* c-indium oxide, fluorine in an interstitial position neighboring gallium on the indium site, charge 0, spin 1/2, on the In site with 6 O at a mean 2.18 Å, about C1 symmetry, nucleus: In with 6 O at 2.13 to 2.24 Å, 4.47 Å from the atom with the most spin: DD-PBE0 on HSE06 geometries (remark: the isotropic part lacks core polarization) isotropic ¹¹⁵In hyperfine coupling a -24.7 MHz, axial ¹¹⁵In hyperfine coupling b (A∥ = a + 2b) 2.51 MHz